Computed values

scission of surface-bound MoO(C2H5)Cl3 into surface-bound MoOCl3 and C2H5 on Mo(110); rev-vdW-DF2 (remark: this method puts whole depositions too far uphill); ΔE_r (each adsorbed species calculated separately): -1.20 eV
surface reaction NH3_ads → NH2_ads + H_ads on RhAl(110), Al/Rh termination; rev-vdW-DF2 (remark: not checked against measurements); ΔE_r (each adsorbed species calculated separately): -0.12 eV
the reaction AlH(CH3)2Cl* → AlH(CH3)Cl* + CH3* on Al/Ir-terminated IrAl(110); r2SCAN+rVV10//rev-vdW-DF2 (remark: this method puts whole depositions too far uphill; a bond is so stretched that an adsorbate may be little more than its pieces); ΔE_r (each adsorbed species calculated separately): -0.29 eV
amorphous SiO2 with 4.1 OH per nm², reaction O-H* + Ru(EtCp)2 → O-Ru(EtCp)* + EtCpH (Ru(EtCp)2 = bis(ethylcyclopentadienyl)ruthenium) at a full inhibitor layer of pivalic acid (bound by tBuCOOH + OH* → C5H9O2* + H2O; 2.8 per nm²), less one molecule per cell,, 1.45 nm² cell; optB88-vdW//r2SCAN+rVV10 (remark: not checked against measurements; one patch of a glass that a learned potential made; the separated products may be too high; the slab has a lower form); reaction energy between isolated reactants and isolated products: 1.59 eV
elementary step CH2NH* + * → CHNH* + H* on Ru(0001); optB88-vdW//rev-vdW-DF2 (remark: not checked against measurements); ΔE_r (each adsorbed species calculated separately): -0.38 eV
elementary step CH3C(CH2)(CH3)N* + * → CH3C(CH2)CH3* + N* on W(110); RPBE//rev-vdW-DF2 (remark: not checked against measurements); ΔE_r (each adsorbed species calculated separately): -0.45 eV
amorphous Si3N4 surface with 4.3 F atoms and 4.3 NH groups per nm², reaction Mo(CO)6 → MoC6O6* (in which the surface's Si-N bond parts), 1.16 nm² cell; HSE06-D3(BJ)//r2SCAN+rVV10 (remark: not checked against measurements; its edge-sharing tetrahedra may be unusually reactive; one patch of a glass that a learned potential made; the slab has a lower form); ΔE, separated reactants → adsorbed products: -0.56 eV
(111) surface of silicon with one H atop every top-layer Si atom, etch step H(g) → H (on the site's own Si), with the surface's Si-Si (the named bond) parted, which frees SiH2(OH)2 (the first reaction of H• near the Si-Si back bond of (*Si)SiH(OH)2), 1.15 nm² cell; HSE06-D3(BJ)//r2SCAN+rVV10 (remark: not checked against measurements; its electronic state is in doubt); reaction energy with the separated reactants as the zero of energy: -1.20 eV
SnO2 in the amorphous state, reaction Sn-O + HF → Sn-F + H-O of one molecule with one Sn-O bond, at one 2.02 Å bond picked as typical, with the attacked Sn bonded to 6 O, and the leaving O to 3 Sn at angles of 123° and 139° to the bond; rev-vdW-DF2 on r2SCAN+rVV10 geometries (remark: the same calculation in r2SCAN+rVV10 missed its lab check on reaction energies; a learned potential made the glass; other bonds change too; the search is unsure in glasses with a metal; the molecule splits at another bond first; the attacked bond doesn't fully break); reaction energy ΔE referenced to the isolated molecule and the bare glass, negative if favorable: 0.47 eV
the reaction SiClF3* → SiClF2* + F* on Si-terminated MnP-type RhSi(011) (axes b < a < c); rev-vdW-DF2 (remark: not checked against measurements); ΔE_r (each adsorbed species calculated separately): -1.14 eV
AlF3_ads → AlF2_ads + F_ads on aluminum-terminated RuAl(100); rev-vdW-DF2 (remark: this method puts whole depositions too far uphill); ΔE_r (each adsorbed species calculated separately): 0.65 eV
the reaction CH3NCH* → CH3N* + CH* on Si-terminated C49-TiSi2(021) (axes a < c < b); optB88-vdW//rev-vdW-DF2 (remark: not checked against measurements); ΔE_r (each adsorbed species calculated separately): -1.07 eV
reaction CH3* → CH2* + H* on Al-terminated θ-CuAl2(001) precovered with 8.2 CH3 per nm², 1.46 nm² cell; rev-vdW-DF2 (remark: not checked against measurements; the surface itself rearranges; the layer rearranges into a higher form than its reference, and a lower one may exist); ΔE_r (each adsorbed species calculated separately): 0.17 eV
adsorbate-free Ir(111), reaction SiMe3* → SiMe2* + Me* (further dissociation; following SiMe3(NMe2) → SiMe3* + NMe2*; the grafted Si is bonded to one Ir of the surface), 1.02 nm² cell; r2SCAN+rVV10 (remark: not checked against measurements); reaction energy: -0.09 eV; reaction energy to the product, at the best site found: -0.45 eV
θ-TaN(0001), with a full layer of NH in the places of the next N, reaction N-H* + HfCl4 → N-HfCl3* + HCl (first ligand exchange), 0.89 nm² cell; r2SCAN+rVV10 (remark: not checked against measurements); energy of the separated products relative to the separated reactants: -1.19 eV
reaction Ti(N(CH3)2)Cp(NH)* → TiCp(NH)* + N(CH3)2* on N/Ti-terminated TiN(100); RPBE//rev-vdW-DF2 (remark: this method puts whole depositions too far uphill); ΔE_r (each adsorbed species calculated separately): 0.80 eV